{"compound": "low-density amorphous InGaZnO₄ (5.53 g/cm³)", "system": "H atom (neighbours Zn at 1.79 Å (which has 5 O), Zn at 1.82 Å (3 O); nearest O at 2.31 and 2.51 Å) at interstitial H (charge 0; as H on metal; nearest metals Zn at 1.8 Å, Zn at 1.8 Å, Zn at 2.8 Å, Ga at 3.1 Å and Ga at 3.1 Å)", "method": "LAK on r2SCAN geometries", "remark": "a learned potential made the glass; the structure isn't a minimum in HSE06; this form is never the stable one in HSE06", "¹H Fermi contact hyperfine coupling [MHz]": 673, "smallest-magnitude principal value of the ¹H hyperfine tensor [MHz]": 670, "intermediate-magnitude principal value of the ¹H hyperfine tensor [MHz]": 673, "¹H A-tensor principal value (largest by absolute value) [MHz]": 676}